Q: What does transition-state theory on HSE06-D3(BJ)//r2SCAN+rVV10 give for the reaction O-H* + HfCp2Cl2 → O-Hf(C5H5)2Cl* + HCl (HfCp2Cl2 = dichlorobis(cyclopentadienyl)hafnium) at a full inhibitor layer of acetylacetone (enol) (bound by Hacac + OH* → C5H7O2* + H2O; 3.3 per nm²) on amorphous HfO2 film surface with an areal OH density of 6.7/nm² (1.19 nm² cell, gas at 10 Pa) (remark: not checked against measurements; from a constrained structure, not a true saddle; one patch of a glass that a learned potential made; the final products' energy is unknown; with estimated vibrations)?
A: The log10 of the net rate per site in s⁻¹, ignoring competing reactions (150 °C) is -34.5, the log10 of the net rate per site in s⁻¹, ignoring competing reactions (250 °C) is -28.0 and the log10 of the net rate per site in s⁻¹, ignoring competing reactions (350 °C) is -23.6.

Task: estimate the ωB97M-V/C-PCM//B3LYP-D4 result for Si-O scission by F⁻ (aqueous, HSQ cluster model SiH2(OSiH3)-OSiH3) (3 further explicit waters, etchant at 1 mol/L, associative path) (remark: this method missed its lab check; the change with temperature is unreliable; rough, as its top isn't a saddle).
Answer: log10 of the Eyring rate per bond in s⁻¹ (80 °C, 1 mol/L of etchant) -6.1